Computed values

RPBE//r2SCAN+rVV10 predicts that the reaction O-SiH2(NEt2)* + N2H4 → O-SiH2(NHNH2)* + HNEt2 (co-reactant's ligand exchange; following O-H* + SiH2(NEt2)2 → O-SiH2(NEt2)* + HNEt2; the grafted Si is bonded to one O of the surface) on α-cristobalite SiO₂(101) with a single-silanol surface concentration of 4.9 × 10¹⁴ cm⁻² (computational cell spanning 1.63 nm^2) (remark: r2SCAN+rVV10 missed its lab check on barriers; a higher saddle may lie on the way) has a barrier height ΔE‡ referenced to the adsorbed reactant state of 1.11 eV, a relative energy of the TS (separated reactants = 0) of 0.75 eV and an overall E_a (max. rise from any state to a later state, incl. desorption) of 1.11 eV.
RPBE//r2SCAN+rVV10 gives the etch step (*Ge)(*Si)SiCl2 + HCl(g) → (*Ge)SiCl3 + *SiH (HCl breaking the Si-Si back bond; once the site has reacted with 1 HCl) on (100)-oriented Si₀.₅Ge₀.₅ with a 2×1 surface whose dimer atoms each carry one Cl (lateral cell size: 1.22 nm²) (remark: r2SCAN+rVV10 missed its lab check on barriers; includes the strain of a crowded layer; one random arrangement of the alloy; other bonds change too) a ΔE‡ relative to the adsorbed reactants of 2.09 eV, a relative TS energy (separated reactants = 0) of 2.18 eV, an activation energy of the reverse reaction of 2.20 eV and an overall E_a (max. rise from any state to a later state) of 2.18 eV.
HSE06-D3(BJ)//r2SCAN+rVV10 predicts that the reaction SiH4(g) + Cl* → SiH3* + HCl(g) (exchange with a surface group; the two bonds swap partners) at a surface Ge atom on Ge(110) surface covered with adsorbed chlorine (1.36 nm² simulation cell) (remark: not checked against measurements; includes the strain of a crowded layer) has a forward reaction barrier from the adsorbed state of 2.57 eV, a saddle-point energy relative to the separated reactants of 2.40 eV and an effective energy barrier including the desorption step (largest climb from any state to any later state) of 2.57 eV.
RPBE//r2SCAN+rVV10 gives the reaction N-H* + Ge(OEt)4 → N-Ge(OEt)3* + EtOH (first ligand exchange) on β-Si3N4(0001) with 6.0 NH2 and 6.0 NH per nm² (1.50 nm² cell) (remark: r2SCAN+rVV10 missed its lab check on barriers) a barrier height ΔE‡ referenced to the adsorbed reactant state of 0.36 eV, a relative energy of the TS (separated reactants = 0) of 1.50 eV, a reverse energy barrier from the product state before desorption of 0.68 eV and an overall E_a (max. rise from any state to a later state, incl. desorption) of 1.50 eV.
r2SCAN+rVV10 predicts that the reaction SnH4(g) → SnH3* + H* (dissociative adsorption) at the two atoms of the upper terrace's last dimer (bare Si and bare Si) on stepped silicon (001)-(2×1) surface, rebonded SB edge structure, all other surface sites capped by H (4.73 nm² simulation cell) (remark: this method missed its lab check on barriers; no saddle was found) has an activation energy from the start of the reaction path of 0.00 eV.